transition-state theory on r²SCAN+rVV10 predicts that the reaction [C2H4S2]H* + HfCl4 → [C2H4S2]HfCl3* + HCl at a full inhibitor layer of 1,2-ethanedithiol (bound by ethanedithiol + NH2* → C2H5S2* + NH3; 3.4 per nm²), less one molecule per cell, on amorphous Si3N4 with 4.3 NH2 and 4.3 NH per nm² (1.16 nm² cell, gas at 10 Pa) (remark: not checked against measurements; its edge-sharing tetrahedra may be unusually reactive; one patch of a glass that a learned potential made; the reference layer relaxed to a lower form; the slab has a lower form; with estimated vibrations) has an EA (Arrhenius) for volatile product desorption at 250 °C of 0.53 eV, a log10 of the prefactor of desorption of the gaseous product in s⁻¹ at 250 °C of 15.8 and a 250 °C desorption rate constant of the gaseous product, as log10(k/s⁻¹) of 10.7.